DFT results

1. the gas-phase ligand exchange Al(CH3)2Cl + SiH2Cl2 → AlH(CH3)Cl + SiHCl2CH3: PW6B95-D3(BJ)//ωB97X-D3(BJ) (remark: not checked against measurements) enthalpy of activation at 298 K (singlet pathway, from separated reactants) 69.0 kJ mol⁻¹
2. NH$_3$* + Cl* -> NH$_2$* + HCl* step on the Si-terminated NiSi$_2$(111) slab: harmonic transition-state theory on rev-vdW-DF2 (remark: this method missed its lab check on barriers; a lower minimum lies just before the saddle) log10 of the site-normalized forward rate constant in s⁻¹ at unit coverages, 200 °C 4.3, log10 of the site-normalized forward rate constant in s⁻¹ at unit coverages, 300 °C 6.2, log10 of the site-normalized forward rate constant in s⁻¹ at unit coverages, 400 °C 7.6
3. cubic ScAl in Pm$\bar{3}$m, #221, V_Sc–F complex: r²SCAN (remark: not checked against measurements) log₁₀(N$_{vac}$/N$_{host}$) for a trapped F fraction of 0.5 at T = 100 °C -5.4, log₁₀(N$_{vac}$/N$_{host}$) for a trapped F fraction of 0.5 at T = 400 °C -3.3, log₁₀(N$_{vac}$/N$_{host}$) for a trapped F fraction of 0.5 at T = 800 °C -2.3
4. adsorbate-free Ta(110), Cl atom (bonded to 3 Ta of the surface) of reacted HCl (split into Cl (on Ta) and H (on Ta)), coverage 0.81 per nm²: PBEsol ΔSCF on r²SCAN+rVV10 geometries (remark: other products may be lower) binding energy of the Cl 2p3/2 photoemission line (zero at the Fermi level, calibrated using one measured line) 199.82 eV
5. gaseous RhMe2, name: dimethylrhodium: B2GP-PLYP-D3(BJ)//ωB97X-D3(BJ) (remark: not checked against measurements; a ground state's spin is unsure) ionization energy (adiabatic) 7.97 eV
6. an isolated pair of neutral Pd and In atoms, lowest electronic state found, relative to the separate atoms: scalar-relativistic r²SCAN (remark: not checked against measurements) interatomic potential at 0.8 Å 620.3 eV, interatomic potential at 0.9 Å 387.2 eV, interatomic potential at 1 Å 249.1 eV, interatomic potential at 1.1 Å 161.9 eV, interatomic potential at 1.2 Å 106.1 eV, interatomic potential at 1.3 Å 68.74 eV
7. dissociative electron capture by gaseous CoH(CO)$_2$ to give Co(CO)$_2$ + H⁻: CCSD(T)//ωB97X-D3(BJ) (remark: not checked against measurements) 0 K thermochemical limit for the reaction 1.27 eV
8. cubic magnesium monoxide in Fm$\bar{3}$m, #225, $\mathrm{C_{O}}$ center, charge +1, spin 3/2, about Oh symmetry, nucleus: O with 6 Mg at 2.10 to 2.13 Å, 2.96 Å from the atom with the most spin, mean of 12 alike: HSE06 isotropic hyperfine parameter a for ¹⁷O -3.85 MHz, anisotropic part b of the ¹⁷O hyperfine interaction (A∥ = a$_{iso}$ + 2b) -2.56 MHz, ¹⁷O C$_Q$ 0.51 MHz, asymmetry parameter of the electric-field-gradient (EFG) tensor 0.64, net spin within the atom's Voronoi cell 0.040 electrons, site-projected net spin of s character (PAW sphere) 0.002 electrons